DFT results

r2SCAN meta-GGA predicts that an In atom (bonded to 6 O; 3.49 Å from the defect) at an O vacancy holding two H (charge 0; as two H on metals; the missing O was bonded to 4 In; nearest metals In at 2.0 Å, In at 2.2 Å, In at 2.3 Å, In at 2.6 Å and In at 3.7 Å) in amorphous In2O3 (remark: not checked against measurements; a learned potential made the glass; with the core hole its sign may differ) has an In 1s binding energy shift without final-state effects, relative to the In average in the defect-free film of -0.13 eV and a change in the atom's initial-state In 1s binding energy on introducing the defect of 0.04 eV.
r2SCAN + SOC + Boltzmann transport with a constant mean free path gives Ba₃Hg₁₀In (Immm, orthorhombic) (crystal structure from r²SCAN, cell edges a, b, c in order of increasing length) (remark: not checked against measurements) a relative resistivity change in a transverse magnetic field (orbital effect, averaged over three axes, B times mean free path of 100 T nm) of 4.9 %, a relative resistivity change in a transverse magnetic field (orbital effect, averaged over three axes, B times mean free path of 1000 T nm) of 120 %, an orbital contribution to the longitudinal magnetoresistance at Bλ = 100 T nm, averaged over x, y and z of 2.3 % and an orbital contribution to the longitudinal magnetoresistance at Bλ = 1000 T nm, averaged over x, y and z of 34 %.
r2SCAN ΔSCF on r2SCAN+rVV10 geometries gives a C atom (bonded to 3 H and C) of intact adsorbed RuCpEt(CO)2 on p(2×1)-O/Mo(110) (0.5 ML, threefold hollow) (0.89 nm⁻² coverage) (remark: not checked against measurements) a core-level C 1s binding-energy shift (relative to C bonded to 3 H and C in gaseous RuCpEt(CO)2, after adding the adsorbate-free surface's work function) of -0.77 eV, an initial-state part of the C 1s shift (relative to C bonded to 3 H and C in gaseous RuCpEt(CO)2, after adding the adsorbate-free surface's work function) of 0.78 eV and a final-state (screening) part of the C 1s shift (relative to C bonded to 3 H and C in gaseous RuCpEt(CO)2, after adding the adsorbate-free surface's work function) of -1.55 eV.
HSE06 ΔSCF on r2SCAN+rVV10 geometries predicts that a surface O atom (bonded to H and Al, and to Ti of the adsorbate; 0.7 Å below the adsorbate-free surface's top heavy atom) beside intact adsorbed TiI4 on a-Al₂O₃ (7.2 OH/nm²) (0.90 nm⁻² coverage) (remark: its lab check passed, but had no case like this; one small patch, and a learned potential made the glass; the surface is metastable, as it has a lower form; partly dissociated, with a bond stretched by over 18%; a bond of the surface opens) has an E_B(O 1s) (adsorbate-free surface E_vac = 0, calibrated to one experimental line) of 536.67 eV and an O 1s chemical shift referenced to the substrate's own O 1s line of 0.68 eV.
DD-RSH-CAM gives a hydrogen interstitial in zinc-blende aluminium antimonide (remark: spin-orbit coupling matters here, and is left out; this method missed its lab check) a (-1/+1) CTL above the VBM of 0.67 eV and a (-1/+1) CTL below the CBM of 1.12 eV.
r2SCAN meta-GGA gives an O atom (bonded to 3 In and 1 Ga at 1.83 to 2.29 Å) in In-Ga-O in the amorphous phase (In:Ga at. ratio 1:2) (defect-free, melt-quenched sample 2) (remark: such values missed their lab check; a learned potential made the glass) a ¹⁷O QCC (C_Q) of -2.39 MHz and an asymmetry η_Q of the quadrupole coupling tensor of 0.38.
CCSD(T)//ωB97X-D3(BJ) gives the gas-phase dissociative ionization e⁻ + SeMe(vinyl) → Se(vinyl) + CH3⁺ + 2 e⁻ (remark: not checked against measurements) a 0 K thermochemical limit for the reaction of 12.41 eV.
r2SCAN-D4//ωB97X-D3(BJ) gives the gas-phase ion-pair formation e⁻ + HfCp2H2 → HfCpH2⁺ + Cp⁻ + e⁻ (remark: not checked against measurements) a 0 K thermochemical limit for the reaction of 9.43 eV.
DFT (PBEsol) predicts that the band of the bend of OH bonded to two Hf (mixed with the Hf-O stretch of OH bonded to two Hf; the 4th highest in wavenumber of 5 such; one mode per cell) at the reacting site after the step O-HfCl3* + H2O → O-HfCl2(OH)* + HCl (earlier: HfCl4 binds at O-H and loses Cl as HCl) on hydroxylated monoclinic HfO₂(1̄11) with terminal and bridging OH densities of 2.3 and 2.3 nm⁻² respectively (cell area 1.3 nm²) (remark: not checked against measurements; the product may have lower forms; rough, from few k-points) has an I_IR per cell (in-plane, x + y) of 16 km/mol.
harmonic transition-state theory on optB88-vdW//rev-vdW-DF2 predicts that the reaction Ir(acac)3* → Ir(acac)2* + acac* on Ir(111) precovered with 1.2 acac per nm² (1.61 nm² cell, acac: acetylacetonate) (remark: the same calculation in rev-vdW-DF2 missed its lab check on clean surfaces' barriers; the barrier may be far too high, as the path may not begin at the reactant's lowest pose; any barrier to entering the layer is left out; DFT didn't follow the whole path; may be too fast, as any rise to the separated fragments isn't counted) has a base-10 logarithm of the reaction probability per incident gas molecule at 300 °C, if not blocked by the layer of -3.9.
DD-PBE0 on HSE06 geometries gives the complex formed by an aluminum substitutional on silicon and a nitrogen substitutional on oxygen in low quartz (silicon(IV) oxide) (charge 0, spin 1, about C1 symmetry, nucleus: O with 2 Si at 1.59 to 1.62 Å, 2.61 Å from the atom with the most spin) an a_iso(¹⁷O) of -9.07 MHz, a ¹⁷O dipolar hyperfine coupling T (A∥ = a_iso + 2T) of -2.41 MHz, an oxygen-17 quadrupole coupling constant (QCC) of -5.26 MHz and an integrated spin magnetization in the atom's Voronoi volume of 0.029 electrons.
DFT (PBEsol) predicts that the jump of one host Al atom into a neighboring Al vacancy in HfAl (Cmcm) (3.25 Å jump with fractional vector 1, 0, 0) (remark: not checked against measurements) has an energy barrier E_b of 1.48 eV.
r2SCAN+rVV10 predicts that one H2O molecule in amorphous SiOₓ with x = 1.75 (modelled as Si40O70) (at one cell's bottleneck, in a ring of 11 Si and 9 O atoms, centred 2.03 Å from the nearest atom of the undisturbed glass, closest contact H to O 1.68 Å, at the transition state) (remark: the glass is a bond-switching model) has a harmonic vibrational frequency of the guest's 7th highest mode with the glass atoms frozen of 260 cm-1 and a harmonic vibrational frequency of the guest's 8th highest mode with the glass atoms frozen of 190 cm-1.
r2SCAN+rVV10 predicts that GaMe3 adsorbed on fluorinated rutile SnO2(110), with 4.7 terminal F and 4.7 bridging F per nm² (adsorbed without dissociation, 0.78/nm²) (remark: not checked against measurements; partly dissociated, with a bond stretched by over 18%; the gap nearly closes, so it's sensitive to the cell and method; depends on the slab's thickness; at best metastable, as a reacted form is lower in r2SCAN+rVV10) has an energy of adsorption, negative when adsorption is favorable of -1.03 eV.
HSE06//r2SCAN+rVV10 gives the clean (101̄0) surface of GaN following HF adsorption to a coverage of 6.1 molecules/nm² (0.99 nm² surface cell) an E_HOMO of the slab's top half (vs. vacuum level) of -8.78 eV and a lowest unoccupied state in the upper half of the slab, referenced to the vacuum level of -4.24 eV.
PBE0-D3(BJ)/SMD//B3LYP-D4 gives the aqueous cleavage of the Si-N bond of SiF2-NH in the ring SiF2NH(SiH2NH)2 (a cluster model of silicon nitride) by water (in neat water with 3 additional explicit waters, associative route) (remark: this method missed its lab check; ωB97M-V's Si-N barriers are far below those from measured etch rates) an effective activation Gibbs energy at 25 °C (maximum rise above the lowest preceding minimum, reactants included) of 57.2 kJ mol⁻¹ and a per-bond log10 TST rate (rate in s⁻¹) in water alone at T = 25 °C of 2.8.
optB88-vdW//rev-vdW-DF2 predicts that the surface reaction SiClN(CH₃)₂_ads → SiN(CH₃)₂_ads + Cl_ads on Ti₅Si₃(0001), Si/Ti termination (remark: the same calculation in rev-vdW-DF2 missed its lab check; the program warned about an electronic state) has an activation barrier relative to the adsorbed reactant of 1.18 eV.
ωB97M-V/C-PCM//B3LYP-D4 predicts that the aqueous cleavage of the Ge-Si bond of Ge(OH)2F-SiH3 (a cluster model of SiGe) by HF (3 further explicit waters, etchant at 1 mol/L, associative path) (remark: this method missed its lab check; the change with temperature is unreliable; ωB97M-V's barriers for Ge and SiGe are far above those from measured etch rates) has a log10(k_Eyring/s⁻¹) per bond at 80 °C with 1 mol/L etchant of -17.2.
HSE06-D3(BJ)//r2SCAN+rVV10 gives the reaction O-H* + HfI4 → O-HfI3* + HI on amorphous MoO₃ with 4.1 OH/nm² (model of the native oxide on Mo) (1.46 nm² supercell) (remark: not checked against measurements; a structure isn't fully relaxed; one patch of a glass that a learned potential made) a reaction energy including product desorption, relative to the separated reactants of -0.77 eV and a reaction energy for desorption of the gaseous product of 0.67 eV.
r2SCAN+rVV10 gives one Xe atom in trigonally bonded (sp²) a-BN (bottleneck site of one supercell, within a ring formed by 9 B and 9 N atoms, centred 1.52 Å from the closest atom of the undistorted network, shortest contact Xe···B = 2.63 Å) (remark: not checked against measurements; the glass is a bond-switching model; bonds of the glass change) a percolation barrier for permeation through the glass, measured from the free gas of 4.78 eV, a diffusion activation energy E_D (maximum along the most favourable pathway through the glass, measured from the most stable site) of 4.93 eV and a zero-point vibrational energy correction to the permeation barrier height of 0.02 eV.
r2SCAN+rVV10 gives GaN with 41.7% cation-site Sc doping in the layered-hexagonal (h-BN-type) phase, layers held planar (Ga₂₈Sc₂₀N₄₈ SQS supercell, one configuration, coherent with wurtzite (0001) at -3% biaxial strain) (remark: not checked against measurements) an energy referenced to the wurtzite film of 464.4 meV per formula unit.
ωB97M-V//ωB97X-D3(BJ) predicts that the gas-phase ion-pair formation e⁻ + SiH3(dmp) → SiH2(dmp)⁺ + H⁻ + e⁻ (dmp: 3-dimethylaminopropyl) (remark: not checked against measurements) has a 0 K thermochemical limit for the reaction of 7.20 eV.
ωB97M-V//ωB97X-D3(BJ) predicts that F⁻ production by DEA to gas-phase CH₂FI with CH₂I as the neutral fragment (remark: not checked against measurements) has a 0 K thermochemical limit for the reaction of 1.30 eV.
HSE06 hybrid DFT gives O vacancy with 2 added F atoms near the amorphous HfO₂/amorphous InGaZn₄O₇ interface (a-InGaZn₄O₇ side of interface 1, d = 1.8 Å) (remark: one site in one model; a lower structure may be missing; not checked against measurements) a total energy gain from adding 2 free F atoms, with the Fermi level at the top of the valence band of amorphous InGaZn₄O₇ of 2.85 eV, an E_bind(2 F) referenced to free atoms, positive for binding, at E_F = midgap of a-InGaZn₄O₇ of 5.32 eV and a total energy gain from adding 2 free F atoms, with the Fermi level at the bottom of the conduction band of amorphous InGaZn₄O₇ of 7.79 eV.